Simulation summary

crystal & symmetry & system & theory & remark & result & experiment \\
\hline
SnAl2 & I4/mmm & on the lattice of Al2Pb & LDA & doubtful & D(E) averaged from about 0.2 eV below to about 0.2 eV above E_F 0.497 states/eV per atom & - \\
2H-tungsten diselenide & - & +1% biaxial strain in the (0001) plane & HSE & - & theoretical electronic band gap 1.31 eV & unstrained WSe2 (P63/mmc): band gap 1.2 eV (indirect) \\
ordered Sn0.5Ge0.5O2 & P321 & - & PBE0@PBE & - & theoretical E_g^dir 4.762 eV & - \\
AuSbO2 & R-3m & at 2.5 GPa & GGA-PBEsol & - & volumetric strain -2.331 % & - \\
Ti2VZrSi4 & Pmm2 & - & GGA-PBE & - & ΔH_f -0.46 eV/atom & - \\
SnGa8GeO16 & P-1 & -3% biaxial strain in the (010) plane, other dimensions held & SCAN & doubtful & directionally averaged hole effective mass (harmonic mean) 3.064 m_0 & - \\
indium(III) oxide & P-3m1 & - & GW (G0W0@PBE) & - & theoretical electronic band gap 1.43 eV & In2O3 (Ia-3): band gap 2.61 eV (indirect) \\
RbCdF3 & Pm-3m & -2.25% biaxial strain in the (110) plane, other dimensions held & RPBE & - & theoretical electronic band gap 3.27 eV & - \\
ordered Sn0.5Si0.5O2 & C2 & +3% uniaxial strain along [001] & MS2 & - & electron band mass 0.64 m_0 & - \\
Hf5Al2C3 & R-3m & +0.5% biaxial strain in the (0001) plane & GGA-PBE & - & strain perpendicular to the (0001) plane -0.263 % & - \\
AlNb & P4/mmm & - & r²SCAN & - & mean atomic volume 16.7 A^3/atom & - \\
PbSnTl2I6 & P4/m & - & GGA-PBE & - & crystal density 5.329 g/cm³; average distance from each atom to its closest neighbor 3.284 angstrom; lattice constant a 8.586 angstrom; c-axis length 6.324 angstrom; average distance from the Tl site to its 8 nearest neighbors 4.025 angstrom & - \\
Re3Si & Pm-3n & - & BLYP & - & D(E) averaged from about 0.2 eV below to about 0.2 eV above E_F 0.974 states/eV per atom & - \\
OsRb2Br6 & Fm-3m & - & GGA-PBEsol & - & mean atomic volume 30.6 A^3/atom & - \\
langasite-type Ba3Ga3Si2NbO14 & - & - & GGA-PBE & - & directionally averaged hole effective mass (harmonic mean) 3.153 m_0 & - \\
ordered CdSe0.5S0.5 & P4/mmm & - & LDA & doubtful & D(E) averaged from about 0.4 eV below to about 0.4 eV above E_F 0.156 states/eV per atom & - \\
Ga3Mo2 & P4/m & - & r²SCAN & - & D(E) averaged from about 0.2 eV below to about 0.2 eV above E_F 0.569 states/eV per atom & - \\
Cu2Ni2Co & R3m & - & GGA-PBEsol & - & ΔH_f 0.04 eV/atom & - \\
ilmenite-type zinc metatitanate & - & - & LDA & doubtful & electron band mass 3.24 m_0 & - \\
ordered W0.5Mo0.5N & Imm2 & +2.4% uniaxial strain along [010] & SCAN & - & D(E) averaged from about 0.4 eV below to about 0.4 eV above E_F 0.522 states/eV per atom; total energy per atom referenced to zero strain 9.674 meV per atom; applied uniaxial stress (σ > 0 for tension) 12.75 GPa & - \\
rock-salt InP & Fm-3m & - & GGA-PBEsol & - & D(E) averaged from about 0.2 eV below to about 0.2 eV above E_F 0.522 states/eV per atom; average Fermi velocity 7.440 10⁵ m/s; Voigt–Reuss–Hill shear modulus 40.92 GPa; modulus of elasticity (Hill average) 105.9 GPa; elastic modulus C11 173.6 GPa; elastic modulus C12 41.96 GPa & InP (F-43m): shear modulus 34 GPa, Young's modulus 86 GPa \\
Ba3ZrSn2O9 & P-3m1 & - & SevenNet-l3i5 (machine-learned potential) & - & compression modulus 145 GPa & - \\
CuSnO2 & P4/nmm & - & PBE+D3 & - & D(E) averaged from about 0.2 eV below to about 0.2 eV above E_F 0.366 states/eV per atom & - \\
FeMnLi2O4 & P2 & - & GGA-PBE & - & maximum spin magnetic moment on a single atom 3.523 μ_B & - \\